Simulation summary

ordered Cd0.125Zn0.875Se (110) in F-43m by the study of adsorption in HSE06+D4 (starting from r2SCAN's structures) (remark: on one of two sides that nearly tie) => adsorption energy E_ads of CO calculated using HSE06 with the D4 dispersion correction -0.40 eV
Ruddlesden–Popper Al2Dy2SrO7 by HSE06 (remark: 4f levels left out) => calculated E_gap 5.52 eV
BaBiO2(NO3) in Cm, (041) surface by r²SCAN => specific surface energy 0.40 J/m2
Pt2Ir2RhRu in P2/m by r²SCAN => formation energy per atom -0.01 eV per atom
Ge2Te2Se in Cmc21 by r2SCAN+rVV10 => formation energy per atom -0.05 eV per atom
SrIn14TcO24 in P-1 by r²SCAN => formation energy per atom -1.88 eV per atom
Bi2Ca7TeI6 (10-12) in P-31m by r²SCAN => specific surface energy 0.37 J/m2
In2Cd2Se5 in R3m by r2SCAN+rVV10 => B0 44 GPa
NaTa4Sb2 in I4/mmm by r2SCAN+rVV10 => G 36 GPa, E-modulus 96 GPa
AlGa4AgTi2 in P4/mmm by r²SCAN => magnetic moment per atom 0.00 Bohr magnetons per atom
Y6N5 in C2/m by r2SCAN+rVV10 => calculated E_gap 0.00 eV
Ga3RbO5 in Pmma by HSE06 => calculated minimum vertical gap between the valence and conduction bands 3.98 eV, calculated band-gap energy (incl. SOC) 3.98 eV